Simulation summary

Q: What does PBEsol+SOC give for V2TeSe6 (P-31m, #162) (on the lattice of Sn2TeSe6)?
A: The density of states within about 0.2 eV of the Fermi level is 1.115 states/eV per atom, the largest spin moment on one atom is 1.374 μB and the largest orbital moment on one atom, in size is 0.071 μB.

Q: What does evGW0@r²SCAN give for inverse perovskite Sr3GeO (Pnma, #62) (+2.4% uniaxial strain along [010], other dimensions held) (remark: doubtful: the k-mesh, or the interpolation on it, may be too coarse)?
A: The calculated band gap is 0.76 eV.

Task: estimate the PBEsol result for RbReF6 (Fm-3m, #225).
Answer: spin polarisation near the Fermi level 100 %, shear modulus (Hill average) 4.25 GPa, Young's modulus (Hill average) 11.58 GPa, elastic constant C11 36.76 GPa, elastic constant C12 2.86 GPa and elastic constant C44 0.77 GPa

Task: estimate the HISS result for CF3I (Cmce) (at 1 GPa).
Answer: mean electron effective mass 5.24 m_e

Task: estimate the PBEsol result for CoIrNiAl (Pmmm, #47) (remark: without LO-TO splitting).
Answer: highest zone-center phonon frequency 342 cm-1

Task: estimate the PET-OMat-S (machine-learned potential) result for LaNiRhSn2 (P4/nmm, #129) (-4.5% biaxial strain in the (001) plane, other dimensions held).
Answer: energy relative to the unstrained cell 64.13 meV/atom and mean in-plane stress, positive in tension -12.03 GPa

Q: What does HSE06 give for In4GaPSb4 (R3m, #160)?
A: The formation energy is -0.17 eV/atom.

Q: What does PBEsol give for Ag2FeSnS4 (Fmm2, #42) (+1% biaxial strain in the (001) plane)?
A: The net magnetic moment is 0.00 μB/atom.

Q: What does PET-OMat-S (machine-learned potential) give for Hg6S5Se (C222, #21)?
A: The bulk modulus is 48 GPa.

Task: estimate the r²SCAN result for In5SbAlN7 (R3m, #160).
Answer: density 7.834 g/cm³, mean distance to the nearest neighbour 2.295 Å, lattice constant a 3.263 Å, lattice constant c 56.60 Å and mean distance from the Sb site to its 6 nearest neighbours 2.427 Å

Task: estimate the PET-OMat-S (machine-learned potential) result for BeHg4Se3S2 (Imm2).
Answer: formation energy -0.25 eV/atom

Task: estimate the B3PW91 result for Hf2SnGeO8 (I-4m2) (+2.25% shear strain between [110] and [001]).
Answer: calculated smallest direct gap 5.311 eV

Task: estimate the LDA result for HfCo4Zn2Ge (P4/mmm, #123) (on the lattice of HfRu4Zn2Ge).
Answer: net magnetic moment 0.00 μB/atom

Task: estimate the r²SCAN+D3(BJ) result for MgAl2SnO6 (P-3m1, #164) (at 3 GPa).
Answer: median energy of the optical transitions 10.84 eV

Task: estimate the PBEsol result for Pt4AuNi5 (P4/mmm, #123).
Answer: longitudinal speed of sound in a polycrystal 4.742 km/s, transverse speed of sound in a polycrystal 2.423 km/s and elastic Debye temperature 343.6 K

Task: estimate the HSE06+D3 result for C5H5FIN (P2_1/m, #11).
Answer: calculated smallest direct gap 3.056 eV